Calculations on C5H12CdCl3N [Cc] with r2SCAN+rVV10 yield a hole mass (at 7° from a) of 1.2 m_e, a hole mass (at 7° from the normal to the ab plane) of 4.1 m_e and a hole mass (along b) of 33 m_e.

Calculations on Sr<sub>2</sub>EuCu<sub>2</sub>NbO<sub>8</sub> [I4/mcm] with r²SCAN yield a hole mass (in the ab plane) of 0.54 m_e.

With r2SCAN+rVV10, we obtain for Pb<sub>4</sub>SeCl<sub>6</sub> [Cm] a hole mass (along b) of 1.8 m_e, a hole mass (at 8° from c) of 2.4 m_e and a hole mass (at 8° from the normal to the bc plane) of 10 m_e.

With r2SCAN+U+rVV10, we obtain for K<sub>3</sub>TiCl<sub>6</sub> [P2<sub>1</sub>/c] a hole mass (at 6° from the normal to the ab plane) of 14 m_e and a hole mass (along b) of 30 m_e.

Calculations on CsInGeCl<sub>6</sub> [P312] with r2SCAN+rVV10 yield a hole mass (in the ab plane) of 32 m_e and a hole mass (along c) of 29 m_e.

Calculations on NaCaYH<sub>6</sub> [P-6] with r²SCAN yield a hole mass (in the ab plane) of 2.0 m_e and a hole mass (along c) of 1.4 m_e.

Calculations on Cs2KReO4 [I-4] with r²SCAN yield a hole mass (in the ab plane) of 14 m_e and a hole mass (along c) of 2.1 m_e.

Calculations on TeSe<sub>5</sub> [C2] with r2SCAN+rVV10 yield a hole mass (at 3° from c) of 0.23 m_e, a hole mass (along b) of 0.46 m_e and a hole mass (at 3° from the normal to the bc plane) of 0.61 m_e.

Calculations on FrCu(SO4)2 [P-1] with r²SCAN yield a hole mass (at 3° from b) of 4.8 m_e and a hole mass (at 5° from the normal to the bc plane) of 11 m_e.

Calculations on SrPdF5 [C2/c] with r²SCAN yield a hole mass (along c) of 0.33 m_e and a hole mass (along b) of 5.3 m_e.

With r2SCAN+rVV10, we obtain for Ba2YScS5 [Cmc21] a hole mass (along b) of 0.44 m_e, a hole mass (along c) of 1.9 m_e and a hole mass (along a) of 1.9 m_e.

Calculations on KOH [Cmc21] with r²SCAN yield a hole mass (along a) of 1.5 m_e and a hole mass (along c) of 2.7 m_e.

With r2SCAN+rVV10, we obtain for C<sub>8</sub>H<sub>36</sub>N<sub>4</sub>O<sub>16</sub>P<sub>4</sub> [P-1] a hole mass (along b) of 2.7 m_e, a hole mass (at 11° from the normal to the bc plane) of 15 m_e and a hole mass (at 18° from the normal to the ab plane) of 33 m_e.

Calculations on MgV<sub>2</sub>O<sub>2</sub>F<sub>6</sub> [C2] with r2SCAN+U yield a hole mass (at 23° from [101]) of 9.8 m_e and a hole mass (along b) of 13 m_e.

Calculations on Cs<sub>3</sub>PbMn<sub>2</sub>Br<sub>9</sub> [P-3m1] with r2SCAN+U+rVV10 yield a hole mass (in the ab plane) of 1.0 m_e and a hole mass (along c) of 6.8 m_e.

With r2SCAN+rVV10, we obtain for Rb<sub>2</sub>P<sub>3</sub> [Fddd] a hole mass (along b) of 3.1 m_e, a hole mass (along c) of 3.5 m_e and a hole mass (along a) of 5.6 m_e.